Relaxed structures from a DFT study of Al on Si's site next to Ge on Si's site in SiO2 (P3221)

They can include metastable forms and reference structures, such as a clean host or a free molecule. Learned potentials proposed many of the starting structures, and made any amorphous part.

A periodic cell (AlGeO96Si46, charge -1), relaxed in HSE06:
144
Lattice="-12.2981 4.2602 0 -2.4596 -12.7805 0 7.3788 4.2602 10.8321" pbc="T T T"
Si -6.036 -10.523 0.009
Si -8.513 -6.288 0.027
Al -13.443 -6.133 0.019
Si -8.53 2.264 0.001
O -11.825 -5.978 0.595
O -7.036 -6.019 0.618
O -2.182 -6.019 0.611
O -9.57 -1.799 0.641
O -4.636 -1.775 0.644
O -11.998 2.461 0.638
O -7.061 2.463 0.63
O -4.599 -10.269 0.66
O -7.097 -2.5 1.14
O -2.172 -2.512 1.131
O -9.435 -6.787 1.245
O -4.605 -6.771 1.153
O -12.03 -2.529 1.152
O -9.527 1.731 1.155
O -4.6 1.753 1.154
O -2.129 -10.984 1.314
Si -3.593 -10.766 1.838
Si -10.945 -6.514 1.785
Si -6.058 -6.523 1.796
Si -1.193 -6.537 1.776
Si -8.549 -2.266 1.795
Si -3.618 -2.27 1.795
Si -10.981 1.988 1.794
Si -6.056 1.986 1.79
O -11.494 -7.892 2.44
O -6.591 -7.894 2.447
O -11.487 0.604 2.444
O -6.577 0.609 2.44
O -1.734 0.64 2.447
O -1.727 -7.891 2.455
O -9.037 -3.643 2.461
O -4.129 -3.646 2.457
O -1.092 -5.399 2.924
O -8.47 -1.13 2.937
O 1.384 -1.142 2.939
O -5.991 3.107 2.947
O -3.633 -9.645 3.02
O -10.872 -5.44 3.007
O -5.993 -5.404 2.957
O -3.547 -1.16 2.961
Si -7.523 -8.533 3.597
Si -2.646 -8.529 3.616
Si -9.955 -4.285 3.623
Si -5.066 -4.266 3.616
Si -0.142 -4.282 3.583
Si -7.526 -0.001 3.59
Si -2.624 -0.007 3.606
Si -9.987 4.274 3.574
O -1.058 -3.126 4.226
O -8.457 1.141 4.235
O -8.471 -7.412 4.254
O -3.551 -7.376 4.28
O -10.888 -3.147 4.277
O -6.003 -3.129 4.262
O -3.575 1.094 4.293
O 1.369 1.126 4.257
O 0.775 -4.916 4.748
O -6.596 -0.628 4.744
O -1.657 -0.628 4.74
O -9.068 3.64 4.743
O -1.69 -9.153 4.761
O -8.995 -4.887 4.772
O -4.144 -4.89 4.781
O -4.128 3.616 4.75
Si -8.524 -6.287 5.406
Si -3.621 -6.263 5.438
Si 1.315 -6.276 5.419
Si -6.075 -1.995 5.412
Si -1.135 -2.005 5.383
Si -3.635 2.24 5.424
Si 1.287 2.248 5.406
Si -8.54 2.269 5.386
O -7.062 -6.094 6.041
O 0.309 -1.763 6.047
O -4.616 -1.742 6.04
O -7.086 2.539 6.019
O -2.163 -6.015 6.074
O -9.544 -1.743 6.079
O -2.188 2.473 6.086
O 2.735 2.493 6.068
O -2.147 -2.504 6.526
O 2.759 -2.494 6.549
O -4.612 -6.784 6.598
O 0.296 -6.772 6.567
O -7.088 -2.469 6.569
O -4.653 1.771 6.581
O 0.279 1.752 6.566
O -7.09 6.025 6.559
Si -6.086 -6.605 7.221
Si -1.15 -6.518 7.222
Si -3.604 -2.292 7.176
Si -8.528 -2.222 7.247
Si 1.315 -2.248 7.212
Si -6.122 2 7.197
Si -1.166 1.985 7.234
Si 3.76 2.014 7.215
O -4.088 -3.723 7.718
O -6.686 0.626 7.785
O -4.155 4.769 7.81
O -1.673 -7.896 7.868
O -9.043 -3.62 7.861
O 0.791 -3.619 7.872
O -1.669 0.607 7.895
O 3.26 0.639 7.885
O -6.094 -5.558 8.432
O -1.055 -5.403 8.379
O 3.802 -5.366 8.4
O -3.51 -1.2 8.36
O 1.387 -1.116 8.359
O -6.061 3.093 8.384
O -1.079 3.119 8.381
O 3.844 3.144 8.359
Si 2.336 -8.515 9.018
Si -0.126 -4.264 9.034
Ge -5.143 -4.227 9.014
Si -2.608 -0.055 9.036
Si 2.303 0.024 9.028
Si -7.573 0.07 9.032
Si -5.084 4.208 9.006
Si -0.156 4.27 9.024
O -6.16 -2.989 9.523
O 3.74 -3.002 9.556
O 1.353 1.174 9.638
O 1.404 -7.388 9.685
O -1.071 -3.146 9.696
O -3.554 1.08 9.671
O -5.987 5.369 9.656
O -1.092 5.416 9.654
O 0.812 -4.892 10.181
O -1.668 -0.66 10.197
O 3.196 -0.566 10.234
O -6.668 -0.377 10.24
O -4.15 3.578 10.159
O 5.718 3.607 10.161
O 0.772 3.657 10.194
O -4.1 -4.843 10.265
Si 3.736 -1.98 10.8
Si -3.643 2.202 10.822
Si 6.232 2.233 10.812
Si 1.29 2.268 10.822

A periodic cell (AlGeO96Si46, charge +1, net moment 2 μB), relaxed in HSE06:
144
Lattice="-12.2981 4.2602 0 -2.4596 -12.7805 0 7.3788 4.2602 10.8321" pbc="T T T"
Si -3.645 -6.217 0.035
Si -11.023 -2.045 0.008
Si -8.52 2.238 0.023
Al -13.496 -6.222 0.058
O -4.61 -10.233 0.634
O -2.17 -6.018 0.631
O -4.63 -1.768 0.648
O -12 2.485 0.637
O -7.071 -6.014 0.671
O -11.852 -5.901 0.729
O -9.577 -1.788 0.662
O -7.059 2.447 0.655
O -9.5 -6.844 1.127
O -7.096 -2.495 1.146
O -4.621 -6.721 1.204
O -12.039 -2.562 1.156
O -2.17 -2.507 1.152
O -9.537 1.732 1.168
O -4.592 1.758 1.161
O -2.188 -10.886 1.338
Si -6.08 -6.504 1.849
Si -1.186 -6.534 1.808
Si -8.539 -2.252 1.804
Si -3.623 -2.269 1.805
Si -10.998 1.977 1.794
Si -6.047 1.972 1.811
Si -3.688 -10.72 1.869
Si -10.86 -6.595 1.904
O -1.752 -7.916 2.422
O -4.144 -3.654 2.445
O -11.517 0.596 2.433
O -1.765 0.658 2.429
O -11.52 -7.926 2.457
O -6.593 -7.892 2.474
O -9.042 -3.64 2.46
O -6.558 0.597 2.47
O 1.361 -1.152 2.948
O -3.688 -9.608 3.038
O -10.862 -5.436 2.999
O -6.025 -5.385 3.004
O -1.087 -5.425 2.968
O -3.551 -1.167 2.982
O -8.46 -1.136 2.964
O -5.994 3.106 2.956
Si -7.532 -8.536 3.616
Si -2.67 -8.506 3.625
Si -0.147 -4.277 3.599
Si -9.945 -4.242 3.639
Si -5.071 -4.245 3.627
Si -7.521 -0.002 3.615
Si -2.63 -0.008 3.611
Si -10.025 4.24 3.621
O -8.503 -7.401 4.23
O -1.069 -3.126 4.237
O -8.459 1.147 4.245
O 1.363 1.142 4.246
O -3.551 -7.334 4.272
O -10.926 -3.143 4.263
O -5.996 -3.092 4.262
O -3.57 1.103 4.299
O -1.705 -9.148 4.747
O -1.615 -0.604 4.713
O -9.025 -4.892 4.782
O -4.146 -4.856 4.796
O 0.792 -4.897 4.756
O -6.612 -0.608 4.8
O -9.086 3.634 4.776
O -4.155 3.623 4.785
Si -8.542 -6.298 5.411
Si 1.298 -6.27 5.416
Si -3.62 -6.23 5.443
Si -6.06 -1.982 5.427
Si -1.102 -1.978 5.368
Si -3.622 2.247 5.43
Si -8.531 2.263 5.403
Si 1.28 2.262 5.408
O -7.077 -6.106 6.035
O -9.535 -1.784 6.049
O 0.365 -1.765 6.003
O -7.067 2.545 6.016
O 2.738 2.51 6.046
O -2.158 -6.001 6.071
O -4.606 -1.725 6.07
O -2.173 2.493 6.077
O -2.099 -2.422 6.547
O -4.612 -6.755 6.605
O 0.297 -6.763 6.575
O -7.062 -2.487 6.594
O 2.807 -2.5 6.604
O -4.626 1.762 6.603
O 0.285 1.758 6.572
O -7.104 6.012 6.561
Si -6.091 -6.593 7.213
Si -1.157 -6.516 7.222
Si -8.533 -2.284 7.205
Si -3.563 -2.26 7.179
Si 1.325 -2.256 7.201
Si -6.087 2.048 7.187
Si -1.163 2 7.232
Si 3.742 2.013 7.208
O -3.997 -3.724 7.699
O 0.811 -3.642 7.839
O -6.686 0.655 7.787
O -4.144 4.798 7.846
O -1.681 -7.894 7.863
O -9.035 -3.652 7.869
O -1.682 0.618 7.883
O 3.222 0.634 7.854
O -6.105 -5.497 8.4
O -1.069 -5.397 8.379
O 3.801 -5.409 8.376
O -3.517 -1.201 8.405
O 1.367 -1.138 8.365
O -6.05 3.104 8.396
O -1.085 3.12 8.389
O 3.83 3.131 8.365
Si -7.662 0.089 8.908
Si 2.316 -8.528 9.025
Ge -5.03 -4.279 8.964
Si -0.121 -4.262 9.002
Si -2.604 -0.026 9.033
Si 2.287 0.016 9.009
Si -5.082 4.23 9.031
Si -0.153 4.268 9.025
O -5.947 -2.941 9.536
O -1.041 -3.102 9.638
O 1.402 -7.373 9.669
O 3.755 -3.124 9.718
O -3.57 1.083 9.689
O 1.356 1.148 9.665
O -5.999 5.384 9.668
O -1.092 5.417 9.659
O -6.585 -0.395 10.116
O 0.798 -4.876 10.173
O -1.68 -0.633 10.213
O 3.226 -0.611 10.169
O -4.167 3.588 10.191
O 5.708 3.623 10.178
O 0.779 3.652 10.189
O -4.078 -4.846 10.291
Si 1.317 -6.254 10.825
Si -1.111 -2.009 10.808
Si 6.22 2.244 10.827
Si 1.295 2.268 10.828

A periodic cell (AlGeO96Si46, net moment 1 μB), relaxed in HSE06:
144
Lattice="-12.2981 4.2602 0 -2.4596 -12.7805 0 7.3788 4.2602 10.8321" pbc="T T T"
Al -13.348 -6.252 0.031
Si -8.499 -6.276 0.031
Si -3.636 -6.228 0.031
Si -11.005 -2.051 0.008
Si -6.079 -1.986 0.001
Si -8.53 2.26 0.004
O -11.786 -5.997 0.631
O -7.013 -6.025 0.608
O -2.155 -6.029 0.618
O -4.622 -1.761 0.645
O -11.998 2.491 0.649
O -7.07 2.471 0.642
O -4.65 -10.207 0.652
O -9.554 -1.801 0.653
O -2.165 -2.523 1.133
O -2.196 -10.843 1.236
O -4.592 -6.729 1.219
O -12.017 -2.53 1.168
O -7.081 -2.483 1.162
O -9.533 1.731 1.152
O -4.618 1.743 1.151
O -9.397 -6.785 1.267
Si -3.66 -10.704 1.829
Si -10.894 -6.526 1.831
Si -6.069 -6.5 1.825
Si -1.172 -6.527 1.804
Si -8.534 -2.262 1.814
Si -3.609 -2.264 1.796
Si -10.981 1.996 1.8
Si -6.067 1.988 1.802
O -1.727 -7.895 2.442
O -11.498 0.615 2.445
O -1.722 0.669 2.415
O -11.467 -7.901 2.466
O -6.591 -7.875 2.472
O -9.025 -3.641 2.477
O -4.132 -3.638 2.454
O -6.588 0.616 2.461
O -1.087 -5.396 2.95
O 1.398 -1.132 2.944
O -3.655 -9.612 3.022
O -10.852 -5.441 3.032
O -6.026 -5.368 2.972
O -8.472 -1.13 2.962
O -3.52 -1.149 2.957
O -5.99 3.113 2.953
Si -7.533 -8.523 3.61
Si -2.65 -8.508 3.621
Si -9.944 -4.272 3.643
Si -0.139 -4.266 3.597
Si -5.074 -4.242 3.618
Si -7.538 0.007 3.61
Si -2.601 0.011 3.589
Si -9.973 4.272 3.599
O -1.061 -3.114 4.235
O 1.379 1.144 4.243
O -8.494 -7.407 4.258
O -3.549 -7.344 4.263
O -10.895 -3.139 4.28
O -5.994 -3.088 4.258
O -8.477 1.148 4.252
O -3.552 1.114 4.276
O -1.613 -0.595 4.71
O -1.704 -9.147 4.761
O -8.992 -4.871 4.801
O -4.157 -4.869 4.786
O 0.787 -4.898 4.756
O -6.614 -0.601 4.783
O -9.079 3.64 4.788
O -4.147 3.622 4.771
Si -8.534 -6.285 5.416
Si 1.307 -6.267 5.421
Si -3.621 -6.242 5.431
Si -6.07 -1.974 5.42
Si -1.115 -1.973 5.371
Si -3.625 2.246 5.42
Si -8.551 2.262 5.413
Si 1.284 2.256 5.405
O -7.063 -6.112 6.037
O 0.339 -1.752 6.027
O -7.09 2.51 6.05
O -2.16 -6.003 6.058
O -9.542 -1.751 6.078
O -4.618 -1.712 6.062
O -2.184 2.482 6.089
O 2.731 2.504 6.068
O -2.127 -2.434 6.529
O -4.604 -6.78 6.592
O 0.296 -6.752 6.578
O -7.076 -2.475 6.579
O 2.774 -2.509 6.599
O -4.641 1.748 6.577
O 0.277 1.746 6.561
O -7.097 6.028 6.572
Si -6.08 -6.616 7.208
Si -1.161 -6.509 7.217
Si -8.533 -2.27 7.222
Si -3.586 -2.262 7.177
Si 1.306 -2.248 7.216
Si -6.088 2.019 7.204
Si -1.164 1.988 7.237
Si 3.749 2.015 7.217
O -4.043 -3.717 7.693
O -6.653 0.63 7.838
O -4.135 4.764 7.82
O -1.677 -7.89 7.861
O -9.043 -3.646 7.865
O 0.769 -3.617 7.867
O -1.676 0.613 7.901
O 3.244 0.636 7.878
O -6.09 -5.55 8.41
O -1.095 -5.387 8.372
O 3.804 -5.405 8.398
O -3.518 -1.195 8.39
O 1.375 -1.123 8.37
O -6.035 3.088 8.402
O -1.074 3.119 8.384
O 3.828 3.137 8.373
Si 2.321 -8.525 9.027
Ge -5.094 -4.255 8.965
Si -0.165 -4.251 9.023
Si 2.298 0.018 9.026
Si -7.643 0.072 8.96
Si -5.061 4.216 9.023
Si -0.15 4.272 9.022
Si -2.601 -0.045 9.052
O -6.101 -2.984 9.48
O 1.405 -7.376 9.677
O -1.093 -3.121 9.687
O 3.743 -3.109 9.696
O -3.564 1.08 9.69
O 1.364 1.155 9.671
O -5.968 5.379 9.661
O -1.087 5.419 9.654
O 0.766 -4.885 10.173
O -1.666 -0.644 10.22
O 3.227 -0.606 10.194
O -6.575 -0.406 10.166
O -4.137 3.585 10.181
O 5.711 3.613 10.172
O 0.782 3.655 10.188
O -4.105 -4.842 10.266
Si 1.297 -6.253 10.829
Si 6.236 2.239 10.819

A periodic cell (AlGeO96Si46, charge +1, net moment 2 μB), relaxed in HSE06:
144
Lattice="-12.2981 4.2602 0 -2.4596 -12.7805 0 7.3788 4.2602 10.8321" pbc="T T T"
Si -8.483 -6.271 0.02
Si -3.64 -6.206 0.03
Si -10.995 -2.022 0.022
Si -6.081 -1.984 0.005
Si -8.522 2.204 0.048
Al -13.306 -6.102 0.076
O -4.66 -10.22 0.632
O -11.747 -5.966 0.64
O -7 -6.025 0.595
O -2.151 -6.027 0.605
O -4.619 -1.761 0.64
O -11.988 2.496 0.63
O -9.543 -1.778 0.661
O -7.069 2.445 0.67
O -2.226 -10.935 1.09
O -2.162 -2.512 1.14
O -4.582 -6.725 1.221
O -12.012 -2.508 1.175
O -7.076 -2.484 1.17
O -9.546 1.692 1.173
O -4.613 1.727 1.158
O -9.38 -6.796 1.255
Si -3.671 -10.747 1.786
Si -10.857 -6.534 1.846
Si -6.064 -6.497 1.821
Si -1.173 -6.514 1.8
Si -8.53 -2.259 1.82
Si -3.613 -2.261 1.797
Si -11 1.989 1.805
Si -6.053 1.97 1.827
O -11.475 -7.903 2.44
O -1.71 -7.905 2.416
O 0.751 -3.636 2.45
O -1.707 0.637 2.398
O -6.583 -7.877 2.463
O -9.031 -3.639 2.473
O -4.135 -3.632 2.46
O -6.575 0.602 2.487
O 1.394 -1.127 2.934
O -3.567 -9.66 2.968
O -10.836 -5.453 3.043
O -6.031 -5.364 2.968
O -1.116 -5.401 2.962
O -8.473 -1.134 2.975
O -3.531 -1.144 2.959
O -5.977 3.107 2.963
Si -7.525 -8.516 3.605
Si -2.624 -8.52 3.603
Si -9.94 -4.266 3.647
Si -0.169 -4.269 3.611
Si -5.075 -4.245 3.62
Si -7.544 0.004 3.625
Si -2.602 0.007 3.585
Si -9.974 4.274 3.589
O -8.495 -7.397 4.237
O -3.561 -7.383 4.246
O 1.381 1.158 4.215
O -10.907 -3.144 4.277
O -5.989 -3.098 4.287
O -1.092 -3.129 4.27
O -3.533 1.139 4.252
O -8.48 1.154 4.253
O -1.625 -0.598 4.717
O -1.685 -9.14 4.755
O -8.99 -4.861 4.809
O -4.156 -4.891 4.778
O 0.778 -4.9 4.752
O -6.635 -0.605 4.81
O -9.078 3.649 4.777
O -4.138 3.642 4.774
Si -8.541 -6.286 5.404
Si -3.618 -6.269 5.407
Si 1.303 -6.268 5.413
Si -6.076 -1.973 5.433
Si -1.123 -1.97 5.387
Si -8.556 2.271 5.41
Si -3.616 2.258 5.409
Si 1.292 2.255 5.397
O -7.065 -6.117 6.024
O -2.159 -6.034 6.037
O 0.332 -1.749 6.035
O -7.094 2.52 6.05
O -9.535 -1.758 6.056
O -4.624 -1.687 6.072
O -2.179 2.492 6.084
O 2.739 2.494 6.058
O 0.279 1.743 6.546
O -4.598 -6.773 6.596
O 0.306 -6.746 6.586
O -7.06 -2.468 6.621
O 2.773 -2.497 6.601
O -2.136 -2.411 6.565
O -4.638 1.75 6.56
O -7.092 6.014 6.563
Si -6.089 -6.643 7.179
Si -1.159 -6.511 7.209
Si -8.543 -2.265 7.213
Si -3.589 -2.194 7.191
Si 1.305 -2.242 7.223
Si -6.078 2.037 7.191
Si -1.157 1.992 7.228
Si 3.753 2.002 7.21
O -4.09 -3.641 7.745
O -6.656 0.639 7.823
O -4.137 4.756 7.819
O -1.669 -7.885 7.871
O -9.034 -3.635 7.879
O 0.777 -3.619 7.867
O -1.68 0.618 7.896
O 3.241 0.628 7.873
O -1.121 -5.367 8.346
O -6.116 -5.558 8.396
O 3.789 -5.391 8.39
O -3.552 -1.154 8.422
O 1.369 -1.122 8.38
O -6.026 3.081 8.408
O -1.067 3.12 8.379
O 3.839 3.126 8.363
Si -7.678 0.106 8.932
Si 2.315 -8.531 9.023
Ge -5.018 -4.393 8.964
Si -0.173 -4.249 9.01
Si 2.291 0.027 9.027
Si -5.064 4.219 9.031
Si -0.144 4.268 9.024
Si -2.594 -0.014 9.066
O -6.066 -3.01 9.515
O 1.387 -7.39 9.67
O -1.099 -3.112 9.671
O 3.723 -3.077 9.677
O -3.557 1.107 9.704
O 1.356 1.169 9.663
O -5.975 5.386 9.654
O -1.09 5.422 9.651
O -6.586 -0.379 10.11
O 0.738 -4.902 10.166
O -1.666 -0.637 10.224
O 3.221 -0.582 10.204
O -4.133 3.612 10.193
O 5.723 3.623 10.167
O 0.774 3.663 10.203
O -4.108 -4.868 10.324
Si 1.276 -6.267 10.818
Si 6.231 2.241 10.819

A periodic cell (AlGeO96Si46, charge -1), relaxed in HSE06:
144
Lattice="-12.2981 4.2602 0 -2.4596 -12.7805 0 7.3788 4.2602 10.8321" pbc="T T T"
Si -6.033 -10.516 0.013
Si -8.51 -6.281 0.031
Al -13.441 -6.126 0.024
Si -8.527 2.271 0.005
O -11.822 -5.971 0.6
O -7.033 -6.013 0.622
O -2.179 -6.012 0.616
O -9.568 -1.793 0.645
O -4.634 -1.769 0.649
O -11.995 2.468 0.643
O -7.058 2.47 0.634
O -4.596 -10.261 0.665
O -7.095 -2.493 1.143
O -2.169 -2.505 1.136
O -9.432 -6.78 1.249
O -4.603 -6.765 1.157
O -12.027 -2.524 1.156
O -9.524 1.738 1.159
O -4.597 1.761 1.158
O -2.126 -10.978 1.318
Si -3.59 -10.759 1.842
Si -10.942 -6.507 1.79
Si -6.055 -6.516 1.8
Si -1.191 -6.531 1.78
Si -8.546 -2.26 1.799
Si -3.615 -2.264 1.8
Si -10.977 1.994 1.799
Si -6.053 1.993 1.794
O -11.491 -7.885 2.444
O -11.484 0.61 2.448
O -6.574 0.615 2.443
O -1.733 0.647 2.45
O -6.589 -7.887 2.451
O -1.724 -7.884 2.46
O -9.034 -3.637 2.465
O -4.126 -3.639 2.461
O -1.089 -5.392 2.927
O -8.467 -1.123 2.941
O 1.388 -1.136 2.944
O -3.63 -9.639 3.025
O -10.869 -5.434 3.012
O -5.99 -5.397 2.961
O -3.544 -1.153 2.965
O -5.988 3.113 2.951
Si -7.52 -8.527 3.602
Si -2.643 -8.523 3.62
Si -9.952 -4.278 3.627
Si -5.063 -4.26 3.62
Si -0.139 -4.276 3.587
Si -7.523 0.005 3.594
Si -2.621 -0.001 3.61
Si -9.983 4.281 3.578
O -1.054 -3.119 4.229
O -8.454 1.147 4.239
O -8.468 -7.406 4.258
O -3.548 -7.37 4.286
O -10.884 -3.141 4.281
O -6 -3.122 4.266
O -3.572 1.1 4.298
O 1.373 1.132 4.262
O -6.593 -0.622 4.747
O -1.653 -0.621 4.743
O -9.064 3.646 4.747
O -1.686 -9.146 4.765
O -8.991 -4.88 4.776
O -4.141 -4.884 4.785
O 0.778 -4.91 4.752
O -4.124 3.622 4.754
Si -8.52 -6.28 5.41
Si -3.617 -6.256 5.443
Si 1.318 -6.27 5.423
Si -6.072 -1.989 5.416
Si -1.132 -1.998 5.386
Si -3.632 2.247 5.429
Si -8.537 2.276 5.39
Si 1.291 2.255 5.41
O -7.058 -6.087 6.045
O -4.612 -1.735 6.043
O -7.082 2.544 6.023
O -2.159 -6.008 6.077
O 0.313 -1.757 6.051
O -9.541 -1.736 6.083
O -2.184 2.48 6.09
O 2.739 2.5 6.072
O -2.144 -2.497 6.529
O -4.608 -6.776 6.604
O 0.3 -6.766 6.572
O -7.084 -2.462 6.573
O 2.763 -2.488 6.553
O -4.649 1.778 6.586
O 0.282 1.759 6.57
O -7.086 6.033 6.564
Si -6.083 -6.598 7.225
Si -1.147 -6.511 7.226
Si -3.601 -2.285 7.179
Si 1.318 -2.242 7.216
Si -6.118 2.007 7.202
Si -1.163 1.992 7.239
Si 3.764 2.021 7.219
Si -8.524 -2.215 7.251
O -4.085 -3.717 7.722
O -6.682 0.633 7.791
O -4.151 4.777 7.815
O -1.671 -7.889 7.872
O -9.039 -3.613 7.865
O 0.793 -3.611 7.877
O -1.666 0.614 7.899
O 3.265 0.646 7.89
O -6.091 -5.55 8.436
O -1.051 -5.396 8.383
O 3.806 -5.359 8.404
O -3.507 -1.193 8.364
O 1.391 -1.109 8.362
O -6.059 3.101 8.388
O -1.076 3.126 8.385
O 3.847 3.152 8.364
Si 2.339 -8.508 9.023
Si -0.123 -4.256 9.038
Ge -5.14 -4.22 9.018
Si -2.605 -0.048 9.04
Si 2.307 0.031 9.032
Si -7.57 0.078 9.037
Si -5.081 4.215 9.01
Si -0.153 4.277 9.028
O -6.156 -2.981 9.527
O 3.743 -2.995 9.56
O 1.357 1.181 9.642
O 1.407 -7.381 9.69
O -1.069 -3.139 9.7
O -3.551 1.087 9.674
O -5.984 5.377 9.661
O -1.089 5.424 9.658
O 0.815 -4.884 10.186
O -1.665 -0.653 10.201
O 3.199 -0.559 10.239
O -6.666 -0.369 10.246
O -4.148 3.585 10.163
O 5.722 3.614 10.165
O 0.776 3.664 10.198
O -4.097 -4.836 10.269
Si 3.739 -1.973 10.804
Si -3.64 2.208 10.826
Si 6.235 2.24 10.816
Si 1.292 2.275 10.826
